DFT results

We ran r²SCAN on HfTiSi (Pnma) and found that its electronic density of states near the Fermi level (within about 0.4 eV) is 0.841 states/eV per atom.